Formula; Space group; Case; Functional; Remark; Result
pristine TiN(100); -; "surface Ti atom (bonded to 5 N, and to F and W of the adsorbate; 0.1 Å above the adsorbate-free surface's top heavy atom; one of 2 alike) beside the adsorbed product of the step WF5* → WF4* + F* (earlier: WF6 dissociates at its bond to F), coverage 0.86 per nm²"; r2SCAN+rVV10; the product may have lower forms; "distance from Ti to its nearest bonded N neighbour 2.12 Å; Ti-N bond length (max) 2.18 Å; length of the Ti-F bond to the adsorbed species 2.12 Å; length of the Ti-W bond to the adsorbed species 2.58 Å"
fluorinated monoclinic HfO2(-111), with 18.3 F per nm²; -; ligand transfer F* + SiCl(CH3)3 → Cl* + SiF(CH3)3, which hands Cl to a top Hf atom (originally bonded to 5 F and 3 O), 1.31 nm² cell; HSE06-D3(BJ)//r2SCAN+rVV10; "r2SCAN+rVV10 missed its lab check on barriers; a lower path may exist; a surface atom is also pulled from its site; the starting site has a lower form; the surface is metastable, as it has a lower form"; "reaction barrier with respect to the adsorbed reactant 1.58 eV; transition-state energy relative to the separated reactants 0.84 eV; reverse activation barrier relative to the adsorbed products 0.88 eV; maximum energy climb along the path through desorption, from any state to a later one 1.58 eV"
zero-bias MIM junction of FE Hf0.5Zr0.5O2(001) (Pca2_1) with W(110) on both sides; -; 8 cation planes thick, ordered alloy, bcc W strained to fit the film, single domain, polarization counted from cubic fluorite, with Ge in place of all the outermost cations at its top interface, at the bottom electrode; r2SCAN+rVV10; "this method missed its lab check; an interface reacted; includes any change in the interface's bonding"; "change in electron Schottky barrier height on polarization reversal (P away from minus toward the electrode) -0.58 eV; effective screening length of the metal–ferroelectric interface -0.053 Å"
carbon (C); Fd-3m; Na substitutional, charge 0, spin 3/2, about Td symmetry, nucleus: C with 3 C at 1.48 Å and 1 Na at 1.90 Å, with the most spin, mean of 4 alike; PBEsol on HSE06 geometries; -; "¹³C isotropic hyperfine parameter a_iso 17.5 MHz; dipolar ¹³C hyperfine coupling constant T (A∥ = a_iso + 2T) 19.6 MHz; Voronoi spin population of the atom 0.472 electrons"
parallel MoGe2N4 bilayer sliding from AbBcBbA BcCaCcB to AbBcBbA CaAbAaC stacking; -; sites lettered from the bottom, anions in capitals; r2SCAN+rVV10; -; cell parameter a (kept at the isolated-layer value) 2.996 Å
diamond cubic silicon; -; S substitutional neighboring a Cl interstitial, charge 0, Cs symmetry, atom: the defect's Cl, with 1 Si as neighbours; r²SCAN; -; "ω_E (stiffest axis, all other atoms clamped) 349 cm^-1; single-atom vibrational frequency along the axis of intermediate stiffness with all other atoms frozen 141 cm^-1; single-atom vibrational frequency in the softest direction with all other atoms frozen 82 cm^-1"
H abstraction from CH3OH* forming CH2OH* and H* on Rh(111) functionalized with 1.3 acac per nm²; -; 1.57 nm² cell, acac: acetylacetonate; harmonic transition-state theory on RPBE//rev-vdW-DF2; any barrier to entering the layer is left out; log10 of the reactive sticking probability at 300 °C, assuming no blocking by the layer -11.2
CH3OH* → CH3O* + H* on Ru(0001) already carrying 2.0 × 10¹⁴ CH2CHCHCH2/cm²; -; 1.02 nm² cell; RPBE//rev-vdW-DF2; any barrier to entering the layer is left out; apparent activation energy relative to the gas-phase reactant 0.85 eV
m-zirconia; -; O-site C neighboring Zr-site Si, charge -1, spin 1/2, on the O site with 4 Zr at a mean 2.21 Å, about C1 symmetry, nucleus: Zr with 6 O at 2.03 to 2.35 Å and 1 C at 2.35 Å, 2.35 Å from the atom with the most spin; PBEsol on HSE06 geometries; "this charge is never the stable one; the isotropic part is numerically unsure by about 3 MHz; the isotropic part lacks core polarization"; ⁹¹Zr Fermi contact term A_iso -12.2 MHz
3C-SiC (F-43m) with Mg on 1.56% of the C sites (7.6×10²⁰ cm⁻³); -; periodic array of neutral dopants, at the undoped r2SCAN lattice, site symmetry 3m, no spin-orbit coupling; LAK on r2SCAN geometries; "not checked against measurements; another form is close in energy, and other methods may prefer it"; "calculated VBM-referenced mean energy of the in-gap impurity band (IB) 1.44 eV; calculated onset of the in-gap impurity band (VBM set to zero) 1.20 eV; calculated in-gap impurity band top (VBM = 0) 1.64 eV; filling factor of the impurity band within the energy gap 100 %; percentage magnesium character of the dopant-induced band in the gap 4 %; percentage of the dopant-induced band in the gap residing on the atoms next to magnesium 41 %"
adsorbate-free rutile TiO2(110); -; reaction H2O → OH* + H* (dissociative adsorption), 1.15 nm² cell; r2SCAN+rVV10; sensitive to the slab's thickness; "Bader charge of the reacting Ti atom at the transition state 2.38 e; Bader charge of the reacting H atom at the transition state 0.64 e"
α-cristobalite SiO2(101) slab bearing 4.9 single silanols (≡Si-OH) per square nanometer of surface; -; loss peak (mostly the O-H stretch of weakly hydrogen-bonded OH bonded to Si) in the infrared difference spectrum (after less before, reacting groups only, field normal to the surface, 20 cm-1 line width) of the step O-MoCl4* + SiH4 → O-MoHCl3* + SiH3Cl (earlier: MoCl5 binds at O-H and loses Cl as HCl), 1.6 nm² cell; r2SCAN+rVV10; "not checked against measurements; noisy force constants; the product may have lower forms"; equivalent single-line IR intensity of the bleach (peak-height basis, per cell) 150 km/mol
amorphous In2O3; -; O atom (bonded to 4 In at 2.09 to 2.37 Å), defect-free, quenched sample 7; LAK on r2SCAN geometries; "such values missed their lab check; a learned potential made the glass"; C_Q (e²qQ/h) of ¹⁷O -1.15 MHz
hafnon (hafnium silicate); -; Fe interstitial, in the lowest form on its migration path; GGA-PBEsol; not checked against measurements; "relaxation volume ΔV_rel of the +3 charge state, Fermi energy at the valence band edge 11.3 Å^3; charge-state +3 relaxation volume, Fermi level pinned to the conduction band edge 22.3 Å^3"
amorphous mixed oxide of indium, gallium and zinc in the atomic proportions 3:2:1; -; "O atom (of a hydroxyl; neighbours Zn at 2.00 Å (which has 4 O), In at 2.26 Å (5 O), In at 2.34 Å (6 O); H at 0.980 Å; 0.98 Å from the defect) at interstitial H (charge -1; as a hydroxyl; nearest metals In at 2.4 Å, Zn at 2.4 Å, In at 2.5 Å, Ga at 2.6 Å and In at 3.1 Å)"; LAK ΔSCF on r2SCAN geometries; "a learned potential made the glass; metals trap two of the electrons, and in HSE06 such forms are almost never as stable as charge +1; without the cell's charged background, about 0.2 eV higher per unit of positive charge"; ΔBE(O 1s) relative to the O mean in the defect-free film 1.23 eV
zinc substituting for silicon near the interface of amorphous SiO2 on amorphous InGaZnO4; -; 2.1 Å into the amorphous SiO2 from interface 2, at a site bonded to 4 O, Fermi level at the VBM of amorphous InGaZnO4, against hcp Zn and Si; HISS; "one site in one model; includes a wider rearrangement of the stack; not converged with the cell's size; a hybrid's energy for a metal is a doubtful reference; not checked against measurements"; "formation energy of the +1 charge state 7.91 eV; formation energy of the 0 charge state 7.42 eV; formation energy of the -1 charge state 9.88 eV; formation energy of the -2 charge state 12.16 eV"
Mo(NH3)(CO)5* dissociation to Mo(NH2)(CO)5* and H* on the Mo/N termination of β-Mo2N(001); -; -; r2SCAN+rVV10//rev-vdW-DF2; "the same calculation in rev-vdW-DF2 missed its lab check; only an estimate, as no saddle converged"; forward activation barrier from the adsorbed reactant 2.44 eV
amorphous In-Zn oxide (In:Zn = 1:2); -; "O atom (bonded to 2 In and 2 Zn; 3.24 Å from the defect) at an O vacancy holding one H (charge +1; as H on metal; the missing O was bonded to 4 Zn; nearest metals Zn at 1.9 Å, Zn at 1.9 Å, Zn at 2.0 Å, Zn at 2.5 Å and Zn at 3.5 Å)"; LAK on r2SCAN geometries; "such values missed their lab check; a learned potential made the glass; the sign means little, as η is near 1"; C_Q (e²qQ/h) of ¹⁷O 1.67 MHz
Ta4N3; I4/mmm; interstitial Pt, vacancy-ordered rock-salt structure; PBEsol on r2SCAN geometries; not checked against measurements; solution energy of Pt relative to bulk Pt 4.55 eV
In2O3 (Ia-3) with Mn on 3.12% of the In sites (9.5×10²⁰ cm⁻³); -; periodic array of neutral dopants, site beside 6 O, at the undoped r2SCAN lattice, site symmetry 2, no spin-orbit coupling; TASK on r2SCAN geometries; "not checked against measurements; another form is close in energy, and other methods may prefer it"; "calculated mean E − E_VBM of the third-lowest majority-spin impurity band in the gap 2.34 eV; calculated bottom of the third-lowest majority-spin impurity band in the gap (above the valence band edge) 2.33 eV; calculated top of the third-lowest majority-spin impurity band in the gap (above the valence band edge) 2.35 eV; band filling of the third-lowest majority-spin defect band in the gap 0.0 %; share on Mn of the third-lowest majority-spin impurity band in the gap 56 %; share on Mn's neighbors of the third-lowest majority-spin impurity band in the gap 35 %"
corundum (alumina); -; Al-site vanadium, charge +1, spin 1/2, about C1 symmetry, nucleus: O with 3 Al at 1.87 to 2.01 Å and 1 V at 1.88 Å, 1.88 Å from the atom with the most spin; r2SCAN on HSE06 geometries; in a test radical the isotropic part was over 25% off the all-electron value; "Fermi contact hyperfine coupling a_iso of ¹⁷O -0.74 MHz; anisotropic part b of the ¹⁷O hyperfine interaction (A∥ = a_iso + 2b) -6.16 MHz"
the reaction MoCl4* → MoCl3* + Cl* on Mo(110) precovered with 10.7 CO per nm²; -; 1.12 nm² cell; harmonic transition-state theory on RPBE//rev-vdW-DF2; "it may split as it lands; a ligand has nearly left the adsorbed molecule; the saddle has no imaginary mode on a rigid slab; may be too fast, as any rise to the separated fragments isn't counted; the reactant is unbound in this method, so this means little"; "log10 of the forward rate constant in s⁻¹ at 200 °C -9.1; log10 of the forward rate constant in s⁻¹ at 300 °C -5.5; log10 of the forward rate constant in s⁻¹ at 400 °C -3.0"
t-phase Hf0.5Zr0.5O2 (space group P42/nmc) with 6.25 cation% Sr and 12.5 cation% Nb; -; stress-free, one quasi-random Hf13Zr13Nb4Sr2O64 cell; HSE; "not checked against measurements; the tetragonal cell is distorted, and is tetragonal only on average"; average high-frequency dielectric constant ε_∞ 4.54
adsorbed CH3NCCH2 on the Al/Cu-terminated (001) facet of the η2 phase of CuAl (lattice parameters a > c > b); -; -; detailed balance with unit sticking on RPBE//rev-vdW-DF2; the same calculation in rev-vdW-DF2 missed its lab check on binding energies; "log10 of the desorption rate constant in s⁻¹ at 200 °C 0.6; log10 of the desorption rate constant in s⁻¹ at 300 °C 3.8; log10 of the desorption rate constant in s⁻¹ at 400 °C 6.0"
the reaction SiBrN(CH3)2* → N(CH3)2* + SiBr* on Si-terminated HfSi(210) (axes b < c < a); -; -; harmonic transition-state theory on optB88-vdW//rev-vdW-DF2; the same calculation in rev-vdW-DF2 missed its lab check on barriers; "log10 of the forward rate constant in s⁻¹ at 200 °C 5.2; log10 of the forward rate constant in s⁻¹ at 300 °C 6.7; log10 of the forward rate constant in s⁻¹ at 400 °C 7.7; log10(k_rev/s⁻¹) at 300 °C, per site at unit coverages 8.7"
SiO2 on (11-20)-oriented SiC (4H polytype); -; "Si atom (bonded to 2 O at 1.65 to 1.68 Å, 1 C at 1.88 Å and 1 Si at 2.37 Å; 1.5 Å from the defect's centre; 0.7 Å into the amorphous SiO2 from the interface) at an O vacancy (charge -2; 2.0 Å into the amorphous SiO2 from the interface) in a stack"; PBEsol ΔSCF on HSE06 geometries; "atoms' shifts narrowly missed their lab check; one small model of the interface; its carriers may lie in a trap of the stack's own; the defect has rebonded away from its first site; the frozen core made Si's shifts 12% too large in test molecules"; "Si 2p chemical shift relative to the same atom in the absence of the defect -1.60 eV; ΔE_B^initial(Si 2p) vs. the same atom without the defect -1.22 eV; final-state component of the Si 2p CLS vs. the same atom in the defect-free cell -0.38 eV"
amorphous Ga-Zn-O with Ga:Zn = 5:1; -; "O atom (bonded to 3 Ga; 3.72 Å from the defect) at interstitial H (charge -1; as a hydroxyl; nearest metals Ga at 2.4 Å, Ga at 2.5 Å, Ga at 2.5 Å, Ga at 2.6 Å and Zn at 2.6 Å)"; r²SCAN; "not checked against measurements; a learned potential made the glass; metals trap two of the electrons; includes a lasting rearrangement of the glass; without the cell's charged background, about 0.2 eV higher per unit of positive charge; with the core hole its sign may differ"; "O 1s binding energy shift without final-state effects, relative to the O average in the defect-free film 0.22 eV; O 1s BE shift (initial state only, same atom, defective minus pristine) 0.10 eV"
amorphous Ga-Zn oxide (Ga:Zn = 1:1); -; "Ga atom (bonded to 5 O; 2.96 Å from the defect) at interstitial H (charge -1; as a hydroxyl; nearest metals Zn at 2.2 Å, Zn at 2.5 Å, Ga at 2.7 Å, Ga at 2.8 Å and Ga at 3.0 Å)"; r²SCAN; "such values missed their lab check; a learned potential made the glass; metals trap two of the electrons"; "NQCC C_Q for Ga-71 -19.6 MHz; asymmetry parameter η of the electric field gradient tensor 0.68"
(0001) face of beta-Si3N4 carrying 6.0 NH2 sites and 6.0 NH sites per nm²; -; band of the symmetric N-C stretch of CH3 bonded to N (3 modes per cell) at the reacting site after the step N-H* + Hf(NMe2)4 → N-Hf(NMe2)3* + HNMe2, 1.5 nm² cell; GGA-PBEsol; "not checked against measurements; the product may have lower forms; rough, from few k-points"; IR intensity per cell summed over both in-plane directions 430 km/mol
gas-phase dissociation Bi(NMe2)⁺ → Bi + NMe2⁺ (rearranged); -; -; ωB97M-V//ωB97X-D3(BJ); not checked against measurements; dissociation energy D_0 0.43 eV
the reaction SiH3CH3* → SiH2CH3* + H* on Si-terminated PtSi(011) (axes b < a < c) precovered with 4.4 PF3 per nm²; -; 1.58 nm² cell; optB88-vdW//rev-vdW-DF2; "the same calculation in rev-vdW-DF2 missed its lab check on clean surfaces' barriers; the layer has a lower arrangement that the search missed; counts from the reactant's rearranged layer; the search may have missed a lower arrangement of the layer"; transition-state destabilisation relative to the clean surface, both energies referenced to the gas (positive = less stable) 0.17 eV
near-interfacial O_i defect in an a-HfO2/a-In2O3 stack; -; 2.9 Å into the amorphous In2O3 from interface 2, bonded to 1 Hf + 2 In at charge +1, bonded to 4 In at charge -2; r²SCAN; "one site in one model; the defect moves or rebonds away from this site; a charge may be bound only by the small cell; the same calculation in HSE06 missed its lab check"; effective U for charge state +1 -0.13 eV